Computed values

crystal, symmetry, system, method, remark, result
CaCu2O4, Pmna, "Hg substituting for Cu, 1 in 8", DFT-PBEsol, -, net spin magnetisation per cell 1 Bohr magnetons; maximum site-projected spin moment 0.172 Bohr magnetons
trigonal MgZn2SeTe2, No. 156, "neutral H_i, calculated in a cell of 24 atoms", optB88-vdW, doubtful, net spin magnetisation per cell 0.145 Bohr magnetons; maximum site-projected spin moment 0.020 Bohr magnetons
monoclinic MgZrTa2O8, No. 3, "neutral Mg_Ta (site 2 of 2), calculated in a cell of 24 atoms", r2SCAN+D3(BJ), -, net spin magnetisation per cell 3 Bohr magnetons; maximum site-projected spin moment 0.771 Bohr magnetons
SrCoSeO6, P312, "neutral O vacancy, 27-atom cell", DFT-HSE06, -, net spin magnetisation per cell 3 Bohr magnetons; maximum site-projected spin moment 1.682 Bohr magnetons
orthorhombic Mo2S3Te, No. 25, "neutral Vac_Mo (site 4 of 4), calculated in a cell of 24 atoms", DFT-r2SCAN, "doubtful: the moment doesn't fit the electron count, so bands are partly filled on this k-mesh", net spin magnetisation per cell 2.854 Bohr magnetons; maximum site-projected spin moment 0.296 Bohr magnetons
monoclinic sodium strontium orthoborate, No. 14, "Pb_Na, sublattice concentration 1/8", r2SCAN+rVV10, -, net spin magnetisation per cell 1 Bohr magnetons; maximum site-projected spin moment 0.153 Bohr magnetons
triclinic MgCdTe2, No. 1, "Ga_Cd (site 1 of 2), sublattice concentration 1/8", DFT-PBEsol, "doubtful: the moment doesn't fit the electron count, so bands are partly filled on this k-mesh", net spin magnetisation per cell 0.829 Bohr magnetons; maximum site-projected spin moment 0.185 Bohr magnetons
orthorhombic Cs2Li3GaO4, No. 72, "Mn_Li (site 2 of 2), sublattice concentration 1/12", DFT-r2SCAN, "doubtful: the moment doesn't fit the electron count, so bands are partly filled on this k-mesh", net spin magnetisation per cell 4.111 Bohr magnetons; maximum site-projected spin moment 3.744 Bohr magnetons
CoNi3Al4, Cmmm, "Zn substituting for Al, 6.25% Zn", DFT-r2SCAN, doubtful, net spin magnetisation per cell 5.684 Bohr magnetons
K2Na2SSe, P4mm, "As substituting for S, 1 in 4", DFT-r2SCAN, -, net spin magnetisation per cell 1 Bohr magnetons
monoclinic silicon(IV) selenide, No. 14, "Ag_Si (site 1 of 2), x_Ag = 6.25%", PBEsol+D3, -, net spin magnetisation per cell 0.968 Bohr magnetons; maximum site-projected spin moment 0.245 Bohr magnetons
trigonal BaMnPtO6, No. 149, "neutral Vac_O, calculated in a cell of 27 atoms", TASK, -, net spin magnetisation per cell 4.996 Bohr magnetons; maximum site-projected spin moment 2.920 Bohr magnetons
cubic copper(I) tetracyanoborate, No. 215, "W_Cu, sublattice concentration 1/4", DFT-PBEsol, -, net spin magnetisation per cell 1 Bohr magnetons; maximum site-projected spin moment 0.153 Bohr magnetons
trigonal Zn4SeTe3, No. 156, "neutral Zn_i, calculated in a cell of 32 atoms", DFT-PBEsol, doubtful, net spin magnetisation per cell 0.138 Bohr magnetons; maximum site-projected spin moment 0.041 Bohr magnetons
orthorhombic lead zirconate titanate 50/50, No. 25, "F_O (next to 2 Ti), x_F = 8.33%", optB88-vdW, -, net spin magnetisation per cell 0.958 Bohr magnetons; maximum site-projected spin moment 0.696 Bohr magnetons
hexagonal zinc telluride, No. 181, "Co_Zn, sublattice concentration 1/12", DFT-r2SCAN, -, net spin magnetisation per cell 3 Bohr magnetons; maximum site-projected spin moment 2.384 Bohr magnetons
trigonal ZrNb2MoS8, No. 156, "neutral Mo_Nb (site 2 of 2), calculated in a cell of 36 atoms", DFT-HSE06, doubtful, net spin magnetisation per cell 4.285 Bohr magnetons
orthorhombic Ga6NP5, No. 21, "neutral P_i, calculated in a cell of 24 atoms", DFT (LDA), -, net spin magnetisation per cell 0.969 Bohr magnetons; maximum site-projected spin moment 0.407 Bohr magnetons
triclinic CuHgF5, No. 2, "Cd_Hg, sublattice concentration 1/4", DFT-PBEsol, doubtful, net spin magnetisation per cell 0.000 Bohr magnetons
orthorhombic silicon(IV) sulfide, -, "Bi_Si, sublattice concentration 1/16", optB86b-vdW, -, net spin magnetisation per cell 0.998 Bohr magnetons; maximum site-projected spin moment 0.232 Bohr magnetons
monoclinic ScAl2B3N6, No. 8, "Zn_Al (site 2 of 2), sublattice concentration 1/6", r2SCAN+rVV10, -, net spin magnetisation per cell 1 Bohr magnetons; maximum site-projected spin moment 0.167 Bohr magnetons
Na2LiRhH6, Fm-3m, "Pb substituting for Li, 1 in 4", DFT (LDA), doubtful, net spin magnetisation per cell 0.369 Bohr magnetons; maximum site-projected spin moment 0.047 Bohr magnetons
monoclinic lanthanum orthovanadate, -, "In_V, x_In = 25%", DFT-PBEsol, doubtful: two programs disagree under PBEsol, net spin magnetisation per cell 2 Bohr magnetons; maximum site-projected spin moment 0.773 Bohr magnetons
rhombohedral In6AlP5Sb2, No. 160, "S_P (site 2 of 5), x_S = 5%", DFT-r2SCAN, doubtful, net spin magnetisation per cell 0.156 Bohr magnetons; maximum site-projected spin moment 0.017 Bohr magnetons
tetragonal AgCu2BiF8, No. 97, "neutral Ag_i, calculated in a cell of 24 atoms", DFT-r2SCAN, -, net spin magnetisation per cell 3 Bohr magnetons; maximum site-projected spin moment 0.606 Bohr magnetons
wurtzite magnesium telluride, -, "Hf_Mg, sublattice concentration 1/18", WC, -, net spin magnetisation per cell 1.973 Bohr magnetons; maximum site-projected spin moment 1.431 Bohr magnetons
beta-dialuminium titanium pentaoxide, No. 63, "Cr_Ti, sublattice concentration 1/6", DFT-PBEsol, -, net spin magnetisation per cell 2 Bohr magnetons; maximum site-projected spin moment 1.629 Bohr magnetons
Mo2VSe2Te4, P3m1, "neutral Se-on-Te antisite (site 1 of 4), 36-atom cell", rVV10, "doubtful: the moment doesn't fit the electron count, so bands are partly filled on this k-mesh", net spin magnetisation per cell 4.168 Bohr magnetons; maximum site-projected spin moment 1.100 Bohr magnetons
tetragonal CaPdF4, No. 140, "Bi_Ca, sublattice concentration 1/4", mBEEF, -, net spin magnetisation per cell 1 Bohr magnetons; maximum site-projected spin moment 0.276 Bohr magnetons
cubic Rb2AgCoCl6, No. 225, "Sn_Co, sublattice concentration 1/4", r2SCAN+rVV10, -, net spin magnetisation per cell 7 Bohr magnetons; maximum site-projected spin moment 2.461 Bohr magnetons
Ba3Ti2MnO9, P-3m1, "neutral O interstitial, 45-atom cell", vdW-DF2, -, net spin magnetisation per cell 9.004 Bohr magnetons; maximum site-projected spin moment 2.530 Bohr magnetons
triclinic MgSc2VO6, No. 1, "neutral interstitial vanadium, calculated in a cell of 30 atoms", DFT-PBEsol, -, net spin magnetisation per cell 6 Bohr magnetons; maximum site-projected spin moment 1.368 Bohr magnetons